DFT results

Au3Mo (space group R-3m); r²SCAN; density of states N(E) averaged over approximately EF ± 0.2 eV: 0.661 states/eV per atom; average electron speed at the Fermi level: 5.299 10⁵ m/s
AlAs3Ga3N (space group Pm), -0.5% biaxial strain in the (001) plane; MACE-MPA-0+D3(BJ) (machine-learned potential) (remark: without LO-TO splitting); highest-frequency Γ mode without LO–TO splitting: 448 cm^-1